Computed values

| formula | symmetry | case | method | result |
|---|---|---|---|---|
| Mo36N19 | C2/m | - | DFT (r2SCAN) | incompressibility 325 GPa |
| NdCo4B | P6/mmm | - | DFT (r2SCAN) | modulus of rigidity 72 GPa; elastic modulus 187 GPa |
| (CO2)5(BCl3) | P1 | - | r2SCAN+rVV10 | modulus of rigidity 2 GPa; elastic modulus 7 GPa |
| Nb4BS4 | I4/mcm | (2 1 0) surface plane | DFT (r2SCAN) | electron work function 5.66 eV |
| Mn2AlSi2 | C2/m | - | hybrid DFT (HSE06) | calculated band gap 0.00 eV |
| HgBe7Te8 | P1 | - | DFT (r2SCAN) | calculated density 5.55 g/cc; E_compound − E_competing phases 26 meV atom⁻¹; E_coh 3.23 eV atom⁻¹ |
| ScMg4Rh4Ga | R-3m | - | DFT (r2SCAN) | calculated density 6.68 g/cc; E_coh 4.12 eV atom⁻¹; DOS(EF) 0.545 per eV per atom |
| Ba3Ni2PdO9 | P63/mmc | - | r2SCAN+U | calculated density 6.27 g/cc |